Computed values

Compound & System & Theory & Remark & Hf 4f7/2 binding energy shift relative to the substrate peak [eV] \\
\hline
monoclinic HfO$_{2}$ ($\bar{1}$11) surface after fluorination (18.3 × 10¹⁴ F atoms/cm²) & surface Hf atom (bonded to 3 O and 4 F, and to O of the adsorbate; 2.1 Å below the adsorbate-free surface's top heavy atom) beside intact adsorbed H2O2, surface coverage 0.76 nm⁻² & HSE06 ΔSCF on r²SCAN+rVV10 geometries & its lab check passed, but had no case like this; the surface is metastable, as it has a lower form; a bond of the surface opens; less sure for a transition metal in a compound & 1.03 \\